Compound	Space group	Theory	Calculated minimum direct band gap [eV]
ZrNH	F-43m	revPBE0	3.645
ZrSnPtS6	P3m1	HSE06+D3(BJ)	1.914